First-principles data

Formula; Symmetry; Case; Theory; Average DOS within approximately ±0.4 eV of the Fermi level [states/eV per atom]
WAl4; Cm; In substituting for Al (site 2 of 7), 1 in 24; DFT-HSE06; 0.252
orthorhombic Pd2CaSb; Pnma; Ta_Ca defect, 1 in 8; HSEsol; 0.232